DFT results

Compound  Case  Theory  Remark  Result
4H-carborundum  Ti_Si-N_i, 4H polytype, charge +2, Cs symmetry, local vibrational mode: the only one, mainly a stretch of C-N  r2SCAN meta-GGA  -  vibrational frequency in the harmonic approximation 1556 cm⁻¹; harmonic frequency ω with nitrogen-15 substituted for the defect's nitrogen-14 atom 1532 cm⁻¹; wavenumber ν̃ in the harmonic approximation (C-13 rather than C-12 at a site 1.26 Å away from the defect's N) 1523 cm⁻¹
amorphous TiSi2O6  reaction Si-O + NH3 → Si-NH2 + H-O of one molecule with one Si-O bond, at one 1.63 Å bond picked as typical, with the attacked Si bonded to 4 O, and the leaving O to 2 Si at an angle of 126° to the bond  r2SCAN+rVV10  not checked against measurements; a learned potential made the glass; other bonds change too; the search is unsure in glasses with a metal; counted from a lower form of the glass  energy of the pre-reaction complex relative to the gas-phase molecule and the bare glass -0.66 eV